Computed values

Aluminum-site cadmium in trigonal Ga₃AlN₄ (P3m1) (1-in-4 doping, with +3% equibiaxial strain parallel to (0001)) was studied in LDA (remark: doubtful), where its net spin moment of the cell equals 0.001 μB and its largest spin moment on one atom equals 0.000 μB.

Within LDA, the neutral indium vacancy (site 4 of 4) in triclinic In₄Ga₂P₃As₃ (P1) (24-site supercell) (remark: doubtful) is found to have a net spin moment of the cell of 0.001 μB and a largest spin moment on one atom of 0.000 μB.

Within vdW-DF-C09, a neutral interstitial fluorine atom in triclinic silicon(IV) oxide (SiO₂) (P1) (24-site supercell) (remark: doubtful) is found to have a net spin moment of the cell of 0.359 μB and a largest spin moment on one atom of 0.334 μB.

Carbon-site boron in tetragonal carborundum (SiC) (I4̄m2) (12.5% B doping, +0.5% biaxial strain in the (001) plane) was studied in PBE (remark: doubtful), where its net spin moment of the cell equals 0.168 μB and its largest spin moment on one atom equals 0.015 μB.

Within PBEsol, the neutral aluminum vacancy in tetragonal Rh₂CoNiAl₄ (P4/mmm) (32-site supercell) (remark: doubtful) is found to have a net spin moment of the cell of 0.000 μB.

Oxygen-site phosphorus (next to 1 Si) in hexagonal hafnium(IV) silicate (HfSiO₄) (P6̄m2) (1 out of 24) was studied in r2SCAN, where its net spin moment of the cell equals 1 μB and its largest spin moment on one atom equals 0.354 μB.

Titanium-site vanadium in monoclinic strontium titanium trioxide (SrTiO₃) (Cm) (16.7% V doping, +0.75% biaxial strain in the (112̄0) plane) was studied in SCAN, where its net spin moment of the cell equals 1 μB and its largest spin moment on one atom equals 0.911 μB.

Within LDA, the neutral nitrogen vacancy in rocksalt yttrium(III) nitride (Fm3̄m) (32-site supercell) (remark: doubtful) is found to have a net spin moment of the cell of 0.005 μB and a largest spin moment on one atom of 0.000 μB.